Computed values

Task: estimate the WC result for TaMoN2 in P-3m1.
Answer: density of states within about 0.2 eV of the Fermi energy 0.385 states/eV per atom and Fermi-surface average of v<sub>F</sub> 6.241 10⁵ m/s

Q: What does PBEsol+DMFT give for a (110)-oriented surface of NbPt<sub>2</sub> in I4/mmm (7.2 Å thick)?
A: The highest long-lived on-site d-electron moment in the paramagnetic (PM) phase is 0.163 μ_B, the largest instantaneous d-shell magnetic moment is 1.732 μ_B and the effective mass enhancement is 1.094.

Task: estimate the HISS+SOC result for a (010)-oriented surface of CdHg<sub>2</sub>S<sub>3</sub> in Cc (12.4 Å thick).
Answer: theoretical direct band gap 1.906 eV

Q: What does PBEsol give for Na<sub>4</sub>UO<sub>5</sub> in I4/m?
A: The mean atomic volume is 13 Å3/atom.

Q: What does r²SCAN give for Au substituting for Pt in Ru4Pt in P63/mmc (16.7% Au)?
A: The density of states within about 0.4 eV of the Fermi energy is 0.912 states/eV per atom.

Q: What does PBEsol give for a (100)-oriented surface of HfAuAg in P4/nmm (8.6 Å thick)?
A: The density of states within about 0.2 eV of the Fermi energy is 0.644 states/eV per atom.

Q: What does r²SCAN give for a Pb-on-In substitution in TiAl3-type Pd<sub>3</sub>In in I4/mmm (1 of 8 replaced)?
A: The lattice parameter a is 4.131 Å, the c-axis length is 7.542 Å, the average nearest-neighbor distance at the 12-coordinate dopant site is 2.863 Å and the per-atom volume change ΔV/V<sub>0</sub> is 0.633 %.

Task: estimate the MACE-MPA-0 (machine-learned potential) result for a neutral B interstitial in PbB2ZrO6 in R-3 (30-atom cell, from the pure elements).
Answer: defect formation enthalpy ΔH<sub>f</sub> 2.5 eV